- amorphous SiO2 surface with an OH density of 4.1 nm⁻², reaction OH* + MeSO3H → O3SMe* + H2O (surface group's replacement), slab model with a 1.45 nm² lateral cell: r2SCAN+rVV10 (remark: one patch of a glass that a learned potential made) length of the new Si-O bond in the product 1.66 Å
- the aqueous cleavage of the Si-Si bond of Si(SiH3)2(OH)-SiH3 (a cluster model of silicon) by HF2⁻ with NH4⁺, 3 further explicit waters, etchant at 1 mol/L, its parts already together, an alternative to the lowest path found, associative path: ωB97M-V/SMD//B3LYP-D4 (remark: this method missed its lab check; rough, as a constrained structure stands in for a saddle) Gibbs energy barrier at 25 °C (largest rise from the reactants or any minimum reached first) 88.1 kJ/mol
- FeBr(CO)⁺ + Br + 2e⁻ channel in electron ionization of gaseous FeBr2(CO): B2GP-PLYP-D3(BJ)//ωB97X-D3(BJ) (remark: not checked against measurements) thermochemical threshold energy at 0 K 11.04 eV
- GaCl3 on clean Ru(0001), non-dissociative adsorption, θ = 0.99 nm⁻²: rev-vdW-DF2 (remark: the same calculation in r2SCAN+rVV10 missed its lab check; counts from the monomer, though the vapour can be largely dimers; at best metastable, as a reacted form is lower in r2SCAN+rVV10) adsorption energy (negative if bound) -2.34 eV
- bare RuAl(110) surface, S atom (in C4H9S; bonded to C, and to 2 Ru of the surface) of reacted BuSH (split into C4H9S (on Ru) and H (on Ru)), adsorption density 1.00 nm⁻²: r2SCAN+rVV10 (remark: other products may be lower) bond length S-C 1.86 Å, shortest bond length S-Ru (to the surface) 2.30 Å, longest bond length S-Ru (to the surface) 2.32 Å, height above the adsorbate-free surface's top heavy atom 1.9 Å
- subsurface interstitial B under the Al-terminated Al3Ta(110) surface, 1.4 B atoms/nm², most stable site up to 2.15 Å deep: rev-vdW-DF2 height of B above the clean surface's top atoms -2.44 Å, distance from B to the nearest Al 2.10 Å, distance from B to the nearest Ta 2.12 Å, Bader charge of B -2.62 e
- c-BN, Hf dopant on a B site, charge +1, defect conc. 1E20 cm-3, w/o free-carrier scattering: r2SCAN + T-matrix and Boltzmann transport (remark: this method missed its lab check on dopants that give free carriers; the defect's scattering is probably a little low) mean phonon-defect scattering rate from the force-constant change alone (3 THz) 1.4 ns⁻¹, mean phonon-defect scattering rate from the force-constant change alone (4 THz) 5.4 ns⁻¹, mean phonon-defect scattering rate from the force-constant change alone (6 THz) 49 ns⁻¹, mean phonon-defect scattering rate from the force-constant change alone (8 THz) 340 ns⁻¹, mean phonon-defect scattering rate from the force-constant change alone (12 THz) 220 ns⁻¹, mean phonon-defect scattering rate from the force-constant change alone (16 THz) 140 ns⁻¹
- amorphous 2:1:2 indium-gallium-zinc oxide, O atom (neighbours Zn at 1.93 Å (which has 4 O), In at 2.09 Å (5 O), In at 2.14 Å (6 O); 2.01 Å from the defect) at an O vacancy (charge +2; the missing O was bonded to 2 In and 2 Zn; nearest metals Zn at 1.8 Å, In at 2.3 Å, Zn at 2.9 Å, In at 2.9 Å and Zn at 3.2 Å), 1 eV line broadening, absolute energy scale set by the measured peak of ZnO: r2SCAN with a full core hole (remark: not checked against measurements; a learned potential made the glass) peak cross-section of the O K-edge absorption (1st of 6 peaks) 0.91 Mb, peak cross-section of the O K-edge absorption (2nd of 6 peaks) 0.72 Mb, peak cross-section of the O K-edge absorption (3rd of 6 peaks) 0.70 Mb, peak cross-section of the O K-edge absorption (4th of 6 peaks) 0.62 Mb, peak cross-section of the O K-edge absorption (5th of 6 peaks) 0.52 Mb, peak cross-section of the O K-edge absorption (6th of 6 peaks) 0.37 Mb